Computed values

Within HSE06 with spin-orbit coupling where it matters, over all directions, Bi2NdO4Cl in No. 123 (carriers: electrons) (remark: without spin-orbit coupling) is found to have a mean electron effective mass of 0.30 m_e.